Task: estimate the ωB97X-D3(BJ) result for gaseous AlMe(SMe)⁻ (singlet, anion of: (methanethiolato)(methyl)aluminium).
Answer: energy of zero-point vibrations 1.995 eV

Q: What does ωB97X-D3(BJ) give for gaseous InCl2(NiPr2)⁺ (doublet, cation of: dichloro(diisopropylamido)indium)?
A: The In–Cl distance (center to ligand) is 2.257 Å, the distance between the indium and nitrogen atoms is 2.142 Å, the θ(Cl–In–Cl) is 137 ° and the Cl-In-N bond angle is 112 °.

Q: What does r2SCAN+rVV10 give for Al₀.₆₇Sc₀.₃₃N (wurtzite), Ga content 8.33% of cation sites ((0001) film at -2% biaxial strain, one quasi-random Al28Sc16Ga4N48 cell) (remark: not checked against measurements)?
A: The lattice parameter a is 3.201 Å and the c is 5.138 Å.

Task: estimate the transition-state theory on ωB97M-V//r2SCAN+rVV10 result for methoxo(methyl)bis(methylcyclopentadienyl)hafnium adsorbed on amorphous Ta₂O₅ with 4.7×10¹⁴ OH/cm² (1.27 nm² cell, gas at 10 Pa) (remark: not checked against measurements; one patch of a glass that a learned potential made; the adsorbed molecule has a nearly broken bond; the slab has a lower form).
Answer: lg θeq for molecular adsorption at 250 °C, with no reactions considered 0.0